First-principles data

HISS run on W on In's site near the interface of amorphous Al2O3 on amorphous In3GaZn2O8, 2.5 Å into the amorphous In3GaZn2O8 from interface 1 (remark: one site in one model; the glass itself may hold the carrier; the same calculation in HSE06 missed its lab check) finished: (+3/+2) charge transition level above the a-In3GaZn2O8 VBM = 2.87 eV
HISS run on an O vacancy near the interface of amorphous HfO2 on amorphous In3GaZn2O8, 5.0 Å into the amorphous In3GaZn2O8 from interface 1, at a site bonded to 3 Ga + 1 Zn (remark: one site in one model; one charge is only metastable; the glass itself may hold the carrier; the defect moves or rebonds away from this site; a lower structure may be missing; the same calculation in HSE06 missed its lab check) finished: (+2/0) charge transition level above the a-In3GaZn2O8 VBM = 3.76 eV